DFT results

r²SCAN predicts that the B_P defect in zinc-blende gallium phosphide (charge state -2) has an off-centre shift of boron relative to the lattice site of 0.00 Å.